r2SCAN+rVV10 run on Ba2SiTe2S2 (space group P2_1/m, no. 11) finished: F_vib including zero-point energy at 50 K = 30 meV atom⁻¹, F_vib including zero-point energy at 100 K = 23 meV atom⁻¹, F_vib including zero-point energy at 200 K = -1 meV atom⁻¹, F_vib including zero-point energy at 298 K = -37 meV atom⁻¹, F_vib including zero-point energy at 600 K = -187 meV atom⁻¹, F_vib including zero-point energy at 1000 K = -446 meV atom⁻¹
r2SCAN+U run on NiCoMnF6 (space group P4_2nm, no. 102) finished: F_vib including zero-point energy at 50 K = 49 meV atom⁻¹, F_vib including zero-point energy at 100 K = 48 meV atom⁻¹, F_vib including zero-point energy at 200 K = 36 meV atom⁻¹, F_vib including zero-point energy at 298 K = 16 meV atom⁻¹, F_vib including zero-point energy at 600 K = -86 meV atom⁻¹, F_vib including zero-point energy at 1000 K = -279 meV atom⁻¹
r²SCAN run on Bi2Cu5B4O14 (space group P-1, no. 2) finished: F_vib including zero-point energy at 50 K = 87 meV atom⁻¹, F_vib including zero-point energy at 100 K = 85 meV atom⁻¹, F_vib including zero-point energy at 200 K = 75 meV atom⁻¹, F_vib including zero-point energy at 298 K = 58 meV atom⁻¹, F_vib including zero-point energy at 600 K = -24 meV atom⁻¹, F_vib including zero-point energy at 1000 K = -185 meV atom⁻¹
r2SCAN+rVV10 run on ordered Ba0.25Sr0.25Ca0.5Se (space group P2/m, no. 10) finished: F_vib including zero-point energy at 50 K = 23 meV atom⁻¹, F_vib including zero-point energy at 100 K = 18 meV atom⁻¹, F_vib including zero-point energy at 200 K = -5 meV atom⁻¹, F_vib including zero-point energy at 298 K = -40 meV atom⁻¹, F_vib including zero-point energy at 600 K = -191 meV atom⁻¹, F_vib including zero-point energy at 1000 K = -451 meV atom⁻¹
r2SCAN+U run on Ba2CrTaO6 (space group Fm-3m) finished: F_vib including zero-point energy at 50 K = 60 meV atom⁻¹, F_vib including zero-point energy at 100 K = 58 meV atom⁻¹, F_vib including zero-point energy at 200 K = 48 meV atom⁻¹, F_vib including zero-point energy at 298 K = 30 meV atom⁻¹, F_vib including zero-point energy at 600 K = -63 meV atom⁻¹, F_vib including zero-point energy at 1000 K = -242 meV atom⁻¹
r²SCAN run on ordered Ba0.5Ca0.5TiO3 (space group Amm2, no. 38) finished: F_vib including zero-point energy at 50 K = 63 meV atom⁻¹, F_vib including zero-point energy at 100 K = 61 meV atom⁻¹, F_vib including zero-point energy at 200 K = 52 meV atom⁻¹, F_vib including zero-point energy at 298 K = 34 meV atom⁻¹, F_vib including zero-point energy at 600 K = -55 meV atom⁻¹, F_vib including zero-point energy at 1000 K = -230 meV atom⁻¹
r2SCAN+rVV10 run on CsSmZnTe3 (space group Cmcm, no. 63) finished: F_vib including zero-point energy at 50 K = 16 meV atom⁻¹, F_vib including zero-point energy at 100 K = 7 meV atom⁻¹, F_vib including zero-point energy at 200 K = -25 meV atom⁻¹, F_vib including zero-point energy at 298 K = -69 meV atom⁻¹, F_vib including zero-point energy at 600 K = -249 meV atom⁻¹, F_vib including zero-point energy at 1000 K = -548 meV atom⁻¹
r2SCAN+rVV10 run on Nd2(C3H2O6)3·6H2O (space group R32, no. 155) finished: F_vib including zero-point energy at 50 K = 177 meV atom⁻¹, F_vib including zero-point energy at 100 K = 176 meV atom⁻¹, F_vib including zero-point energy at 200 K = 170 meV atom⁻¹, F_vib including zero-point energy at 298 K = 159 meV atom⁻¹, F_vib including zero-point energy at 600 K = 101 meV atom⁻¹, F_vib including zero-point energy at 1000 K = -16 meV atom⁻¹
r²SCAN run on Na2S2O6·2H2O (space group Pnma, no. 62) finished: F_vib including zero-point energy at 50 K = 140 meV atom⁻¹, F_vib including zero-point energy at 100 K = 138 meV atom⁻¹, F_vib including zero-point energy at 200 K = 129 meV atom⁻¹, F_vib including zero-point energy at 298 K = 113 meV atom⁻¹, F_vib including zero-point energy at 600 K = 37 meV atom⁻¹, F_vib including zero-point energy at 1000 K = -111 meV atom⁻¹
r²SCAN run on La2CuN2F2 (space group I4/mmm, no. 139) finished: F_vib including zero-point energy at 50 K = 44 meV atom⁻¹, F_vib including zero-point energy at 100 K = 42 meV atom⁻¹, F_vib including zero-point energy at 200 K = 28 meV atom⁻¹, F_vib including zero-point energy at 298 K = 5 meV atom⁻¹, F_vib including zero-point energy at 600 K = -106 meV atom⁻¹, F_vib including zero-point energy at 1000 K = -312 meV atom⁻¹
r2SCAN+rVV10 run on ordered Cd0.5Zn0.5SnSb2 (space group I-4, no. 82) finished: F_vib including zero-point energy at 50 K = 21 meV atom⁻¹, F_vib including zero-point energy at 100 K = 14 meV atom⁻¹, F_vib including zero-point energy at 200 K = -14 meV atom⁻¹, F_vib including zero-point energy at 298 K = -53 meV atom⁻¹, F_vib including zero-point energy at 600 K = -217 meV atom⁻¹, F_vib including zero-point energy at 1000 K = -495 meV atom⁻¹
r²SCAN run on Sr2Zn2As3 (space group C2/m, no. 12) finished: F_vib including zero-point energy at 50 K = 24 meV atom⁻¹, F_vib including zero-point energy at 100 K = 19 meV atom⁻¹, F_vib including zero-point energy at 200 K = -4 meV atom⁻¹, F_vib including zero-point energy at 298 K = -39 meV atom⁻¹, F_vib including zero-point energy at 600 K = -189 meV atom⁻¹, F_vib including zero-point energy at 1000 K = -447 meV atom⁻¹
r2SCAN+U run on Fe2MoO4 (space group C2/m, no. 12) finished: F_vib including zero-point energy at 50 K = 64 meV atom⁻¹, F_vib including zero-point energy at 100 K = 63 meV atom⁻¹, F_vib including zero-point energy at 200 K = 55 meV atom⁻¹, F_vib including zero-point energy at 298 K = 40 meV atom⁻¹, F_vib including zero-point energy at 600 K = -45 meV atom⁻¹, F_vib including zero-point energy at 1000 K = -212 meV atom⁻¹
r²SCAN run on LiCa3RuO6 (space group R-3c, no. 167) finished: F_vib including zero-point energy at 50 K = 60 meV atom⁻¹, F_vib including zero-point energy at 100 K = 59 meV atom⁻¹, F_vib including zero-point energy at 200 K = 51 meV atom⁻¹, F_vib including zero-point energy at 298 K = 34 meV atom⁻¹, F_vib including zero-point energy at 600 K = -55 meV atom⁻¹, F_vib including zero-point energy at 1000 K = -229 meV atom⁻¹
r²SCAN run on ScCo (space group Pm-3m) finished: F_vib including zero-point energy at 50 K = 36 meV atom⁻¹, F_vib including zero-point energy at 100 K = 34 meV atom⁻¹, F_vib including zero-point energy at 200 K = 19 meV atom⁻¹, F_vib including zero-point energy at 298 K = -6 meV atom⁻¹, F_vib including zero-point energy at 600 K = -125 meV atom⁻¹, F_vib including zero-point energy at 1000 K = -342 meV atom⁻¹
r²SCAN run on CaMnSn (space group P4/nmm, no. 129) finished: F_vib including zero-point energy at 50 K = 25 meV atom⁻¹, F_vib including zero-point energy at 100 K = 21 meV atom⁻¹, F_vib including zero-point energy at 200 K = -1 meV atom⁻¹, F_vib including zero-point energy at 298 K = -34 meV atom⁻¹, F_vib including zero-point energy at 600 K = -180 meV atom⁻¹, F_vib including zero-point energy at 1000 K = -432 meV atom⁻¹